| crystal | space group | system | method | remark | result |
|---|---|---|---|---|---|
| Mn-Co-Pt-Ni compound MnCoPt<sub>3</sub>Ni<sub>3</sub> | P-4m2, tetragonal | - | DFT (PBEsol) | - | DOS within ~0.2 eV of E<sub>F</sub> 1.320 states/eV per atom; spin polarization near the Fermi level -48.39 %; largest atomic spin magnetic moment 3.060 Bohr magnetons |
| strontium lead ruthenium oxide SrPbRu<sub>2</sub>O<sub>6</sub> | I-42m, tetragonal | - | r2SCAN meta-GGA | - | DOS within ~0.2 eV of E<sub>F</sub> 0.286 states/eV per atom; spin polarization near the Fermi level -74.28 %; largest atomic spin magnetic moment 1.388 Bohr magnetons |
| In<sub>2</sub>PSb | R-3m, rhombohedral | +3% biaxial strain in the (0001) plane, other dimensions held | LAK | - | DOS within ~0.2 eV of E<sub>F</sub> 0.457 states/eV per atom; average Fermi velocity 7.525 10⁵ m/s |
| tungsten molybdenum carbide WMo<sub>3</sub>C<sub>4</sub> | Pmm2, orthorhombic | +2.4% biaxial strain in the (001) plane | r2SCAN meta-GGA | - | DOS within ~0.2 eV of E<sub>F</sub> 0.182 states/eV per atom; elastic strain energy 28.93 meV atom⁻¹; ⟨σ<sub>∥</sub>⟩ (tension positive) 18.07 GPa |
| NbSSe | P63mc | at 1 GPa | r2SCAN+rVV10 | - | DOS within ~0.2 eV of E<sub>F</sub> 0.911 states/eV per atom |
| TiMoSe<sub>3</sub>Te | - | free-standing 2D crystal | WC | - | DOS within ~0.2 eV of E<sub>F</sub> 0.539 states/eV per atom |
| SnZrWSe6 | P3m1 | at 2 GPa | SCAN | - | DOS within ~0.2 eV of E<sub>F</sub> 0.212 states/eV per atom |
| α-wolfram | - | - | LDA (VWN) | - | DOS within ~0.2 eV of E<sub>F</sub> 0.478 states/eV per atom; average Fermi velocity 8.383 10⁵ m/s |
| calcium bismuth tantalum oxide Ca<sub>2</sub>BiTaO<sub>6</sub> | P4/mmm, tetragonal | on the lattice of Sr2BiTaO6 | DFT (PBE) | doubtful | DOS within ~0.2 eV of E<sub>F</sub> 0.111 states/eV per atom |
| titanium aluminum ruthenium oxide Ti<sub>2</sub>AlRuO<sub>6</sub> | R3, rhombohedral | - | rSCAN | doubtful: the average over energy may be far from the value at the Fermi level itself, and can even change the other way | DOS within ~0.2 eV of E<sub>F</sub> 0.438 states/eV per atom |
| SbVCl4I4 | Pmmm | +1.5% shear strain between [100] and [001] | DFT-LDA | - | DOS within ~0.2 eV of E<sub>F</sub> 0.447 states/eV per atom; spin polarization near the Fermi level 45.71 %; largest atomic spin magnetic moment 0.912 Bohr magnetons; elastic strain energy 0.393 meV atom⁻¹; τ<sub>shear</sub> 0.298 GPa |
| chromium platinum sulfide CrPtS<sub>4</sub> | P2/m, monoclinic | +1.5% uniaxial strain along [001], other dimensions held | DFT (PBE) | - | DOS within ~0.2 eV of E<sub>F</sub> 0.423 states/eV per atom; spin polarization near the Fermi level 31.81 %; largest atomic spin magnetic moment 2.947 Bohr magnetons |
| PtTiS<sub>2</sub>Se<sub>2</sub> | C2/m, monoclinic | - | PBE+D3(BJ) | doubtful | DOS within ~0.2 eV of E<sub>F</sub> 0.180 states/eV per atom |
| Ge<sub>2</sub>Ga<sub>2</sub>Te<sub>5</sub> | P-3m1, trigonal | +2% biaxial strain in the (0001) plane, other dimensions held | DFT-LDA | doubtful | DOS within ~0.2 eV of E<sub>F</sub> 0.373 states/eV per atom; elastic strain energy 7.012 meV atom⁻¹ |
| niobium molybdenum sulfide NbMoS<sub>4</sub> | - | free-standing 2D crystal, on the lattice of NbMoSe4 | RPBE | - | DOS within ~0.2 eV of E<sub>F</sub> 0.432 states/eV per atom |
| B19 PtTi | - | - | DFT-LDA | - | DOS within ~0.2 eV of E<sub>F</sub> 1.011 states/eV per atom; average Fermi velocity 3.374 10⁵ m/s |
| gold dioxide | Fmmm, orthorhombic | -1.5% biaxial strain in the (001) plane | r2SCAN+rVV10 | - | DOS within ~0.2 eV of E<sub>F</sub> 0.755 states/eV per atom; average Fermi velocity 2.515 10⁵ m/s; elastic strain energy 4.490 meV atom⁻¹; ⟨σ<sub>∥</sub>⟩ (tension positive) -2.936 GPa |
| iridium platinum silicide IrPt<sub>3</sub>Si<sub>4</sub> | Pm, monoclinic | -1.5% biaxial strain in the (001) plane | DFT (PBE) | - | DOS within ~0.2 eV of E<sub>F</sub> 0.241 states/eV per atom; elastic strain energy 6.939 meV atom⁻¹; ⟨σ<sub>∥</sub>⟩ (tension positive) -4.987 GPa |
| titanium(IV) selenide | - | free-standing 2D crystal, -0.5% biaxial strain in its plane | revPBE | - | DOS within ~0.2 eV of E<sub>F</sub> 0.249 states/eV per atom; elastic strain energy 0.528 meV atom⁻¹; avg. in-plane σ<sub>2D</sub> (tension > 0) -0.421 N/m |
| MnP-type nickel monosilicide | Pnma, orthorhombic | +0.8% biaxial strain in the (001) plane | DFT (PBEsol) | - | DOS within ~0.2 eV of E<sub>F</sub> 0.249 states/eV per atom; elastic strain energy 1.315 meV atom⁻¹; ⟨σ<sub>∥</sub>⟩ (tension positive) 2.392 GPa |
| Ni-Zn-Ga-Bi compound Ni<sub>3</sub>Zn<sub>3</sub>GaBi | Amm2, orthorhombic | - | r2SCAN meta-GGA | - | DOS within ~0.2 eV of E<sub>F</sub> 0.449 states/eV per atom |
| Ta-W-Nb compound TaW<sub>2</sub>Nb | F-43m, cubic | - | RPBE | - | DOS within ~0.2 eV of E<sub>F</sub> 0.665 states/eV per atom; average Fermi velocity 7.059 10⁵ m/s |
| calcium gold gallium oxide Ca<sub>2</sub>AuGaO<sub>4</sub> | P4/mmm, tetragonal | - | DFT-LDA | - | DOS within ~0.2 eV of E<sub>F</sub> 0.147 states/eV per atom |
| Nb<sub>2</sub>HfCN<sub>2</sub> | P3m1, trigonal | - | SCAN | - | DOS within ~0.2 eV of E<sub>F</sub> 0.391 states/eV per atom |